Computed values

Calculations on one impact of a neutral 50 eV Ar atom on H-terminated Si(111) with 5.2 H per nm² replaced by F (incidence ⊥ surface, F 1.28 Å off the incident axis at height 1.6 Å, Si 1.25 Å off it at depth 0.1 Å, slab T = 0 K, depth from the top host atom (+ below, − above)) with r2SCAN molecular dynamics (remark: one trajectory, not a mean) yield a projectile depth d(t = 27.3 fs) of -0.76 Å, a projectile depth d(t = 32.3 fs) of -0.19 Å, a projectile depth d(t = 60.4 fs) of 2.71 Å, a projectile depth d(t = 130.7 fs) of 5.16 Å, a projectile depth d(t = 351.2 fs) of 3.49 Å and a projectile depth d(t = 553.8 fs) of 2.70 Å.